Task: estimate the r2SCAN result for Ba3PtO4 in I4/mmm, #139.
Answer: density 7.65 g/cm³, energy above the lowest-energy combination of other phases 48 meV/atom and cohesive energy (E_coh) 5.18 eV per atom

Task: estimate the HSEsol result for TlAg3Zn8Al4Te16 in P-4m2, #115.
Answer: density 5.56 g/cm³

Q: What does r2SCAN give for neodymium iridate in Imm2, #44?
A: The density is 9.32 g/cm³ and the energy above the lowest-energy combination of other phases is 38 meV/atom.

Q: What does r2SCAN give for NaMg2Hf2Ta11 in P4/mmm?
A: The density is 12.46 g/cm³, the energy above the lowest-energy combination of other phases is 61 meV/atom, the cohesive energy (E_coh) is 6.49 eV per atom and the electronic density of states at the Fermi level N(EF) is 1.03 per eV per atom.